Computed values

Task: estimate the r²SCAN+rVV10 result for orthorhombic Gd₂MoO₆ (Ccce).
Answer: bulk modulus 125 GPa

Task: estimate the r²SCAN+rVV10 result for monoclinic AlAsO₃ (P2₁/c).
Answer: bulk modulus 28 GPa

Q: What does r²SCAN+rVV10 give for tetragonal RbLaTiO₄ (P4/nmm)?
A: The bulk modulus is 100 GPa.

Task: estimate the PBE result for rhombohedral Ti₄MoAl₃ (R3̄m).
Answer: bulk modulus 130 GPa

Task: estimate the r2SCAN result for cubic MnNiGe (F4̄3m).
Answer: bulk modulus 119 GPa

Q: What does r²SCAN+rVV10 give for orthorhombic AgTaS₃ (Cmcm)?
A: The bulk modulus is 98 GPa.

Task: estimate the r2SCAN result for monoclinic K₂PdTeO₅ (P2₁/m).
Answer: bulk modulus 81 GPa

Task: estimate the r2SCAN result for orthorhombic MoRe₂B (Cmcm).
Answer: bulk modulus 361 GPa